{"formula": "L12 TiPd3", "sg": "Pm-3m, cubic", "case": "-3% uniaxial strain along [111]", "xc": "HSE06 hybrid DFT", "mean density of states in a window of roughly ±0.2 eV centred on E_F [states/eV per atom]": 0.290, "average Fermi velocity [10⁵ m/s]": 3.279, "energy difference ΔE with respect to the unstrained lattice [meV per atom]": 13.11, "uniaxial stress (+ tensile, − compressive) [GPa]": -9.559}
{"formula": "MoIr4Al3", "sg": "P4/mmm", "xc": "PBEsol+SOC", "mean density of states in a window of roughly ±0.2 eV centred on E_F [states/eV per atom]": 0.706}